{"compound": "YPt2Zn4", "space_group": "P42/mnm", "system": "(211) surface", "method": "r2SCAN", "WF [eV]": 4.17}
{"compound": "Ga3Co6Mn6Ge", "space_group": "No. 160", "system": "(11-20) surface plane", "method": "r2SCAN", "WF [eV]": 4.65}
{"compound": "Ni3Fe7", "space_group": "No. 12", "system": "(40-1) surface plane", "method": "r2SCAN", "WF [eV]": 4.40}
{"compound": "MgPt2Si2", "space_group": "P4/nmm", "system": "(112) surface", "method": "r2SCAN", "WF [eV]": 4.54}
{"compound": "LaPt2GaSi", "space_group": "P4/nmm", "system": "(201) surface", "method": "r2SCAN", "WF [eV]": 3.59}
{"compound": "OsV2C", "space_group": "No. 194", "system": "(10-10) surface plane", "method": "r2SCAN", "WF [eV]": 4.76}
{"compound": "Ga6Mn", "space_group": "No. 11", "system": "(10-1) surface plane", "method": "r2SCAN", "WF [eV]": 4.21}
{"compound": "WSi", "space_group": "No. 129", "system": "(101) surface plane", "method": "r2SCAN", "WF [eV]": 4.83}
{"compound": "SnCu2Th2", "space_group": "No. 127", "system": "(201) surface plane", "method": "r2SCAN+rVV10", "WF [eV]": 3.47}
{"compound": "NbNiSr2O6", "space_group": "No. 87", "system": "(100) surface plane", "method": "r2SCAN", "WF [eV]": 5.63}
{"compound": "L12 Ir3Ta", "system": "(211) surface plane", "method": "r2SCAN", "WF [eV]": 4.82}
{"compound": "Nb2ThC2", "space_group": "No. 15", "system": "(131) surface plane", "method": "r2SCAN", "WF [eV]": 3.10}
{"compound": "IrCaO3", "space_group": "No. 63", "system": "(011) surface plane", "method": "r2SCAN", "WF [eV]": 4.93}
{"compound": "CrAg6F12", "space_group": "No. 148", "system": "(11-20) surface plane", "method": "r2SCAN", "WF [eV]": 6.35}
{"compound": "Sc2CuSi2", "space_group": "C2/m", "system": "(10-1) surface", "method": "r2SCAN", "WF [eV]": 3.72}
{"compound": "In2CdNd", "space_group": "No. 123", "system": "(111) surface plane", "method": "r2SCAN", "WF [eV]": 3.59}